Calculated properties

formula, symmetry, functional, remark, result
Cr₇N₁₆Pd, "P6̄m2, hexagonal", r²SCAN, the magnetic order is undecided, largest atomic moment 1.84 μB; magnetisation 0.10 T; size of the spin polarisation at Fermi level 16 %
C₂F₆Te₂, "P2₁/c, monoclinic", r2SCAN+rVV10, -, density 3.63 g/cm³; energy above competing phases 409 meV/atom; cohesive energy 3.87 eV/atom
AgCu₂SbSe₄, "I4̄, tetragonal", HSE, -, calculated band gap 0.00 eV
Al₁₅MnO₄₈W₈, "C2, monoclinic", HSE, -, density 6.69 g/cm³; energy above competing phases 75 meV/atom
Hf₃Te, "I4̄, tetragonal", r²SCAN, -, volume 22.0 Å³/atom
K₃SbSe₃, "P2₁3, cubic", r2SCAN+rVV10, -, shear modulus 10 GPa; Young's modulus 24 GPa
LaO₆Y₃ (111), "Ia3̄, cubic", the study of adsorption in HSE06+D4 (starting from r2SCAN's structures), -, adsorption energy of OH by HSE06+D4 1.01 eV
pyrochlore thulium stannate, -, r²SCAN, -, volume 12.4 Å³/atom